When Zr at the coincidence interface of Rh(111) with N-terminated TiN(111) (substituting on the most open Rh site, one solute atom per 1.00 nm², matched at 16:13 surface cells, rotated by 13.9°, TiN strained by -0.4% and -0.4%) is calculated with r2SCAN (remark: not checked against measurements; an idealized interface, with no sites tried inside the TiN), the solute binding energy relative to a substitutional site in bulk Rh, negative if bound is -0.09 eV.

When ruthenium solute at the Σ7 CSL symmetric tilt boundary (321)[1̄11] in fcc rhodium (1 solute atom per 0.81 nm²) is calculated with RPBE (remark: the same calculation in r2SCAN missed its lab check), the E_seg at the most favorable segregation site, relative to a substitutional site in bulk Rh (negative if bound) is -0.05 eV.

We ran r2SCAN on W at the Rh/TaN coincidence phase boundary, (111) plane of Rh against the N-terminated (0001) plane of WC-type TaN (solute replacing Rh, d = 0.8 Å from the interface plane, solute density 1/1.00 nm⁻², coincidence cell 16:13, twist 13.9°, ε(TaN) = 1.5%, 1.5%) (remark: not checked against measurements; an idealized interface, with no sites tried inside the TaN) and found that its solute binding energy relative to a substitutional site in bulk Rh, negative if bound is -0.09 eV.

When In at the Rh(111)/β-Si₃N₄(0001) coincidence interface (solute coverage 1 atom per 1.56 nm², 25:3 coincidence cell, 30° rotation, Si₃N₄ strained 2% and 2%) is calculated with r2SCAN (remark: not checked against measurements; an idealized interface, with no sites tried inside the Si3N4), the E_seg at the most favorable segregation site, relative to a substitutional site in bulk Rh (negative if bound) is -0.76 eV.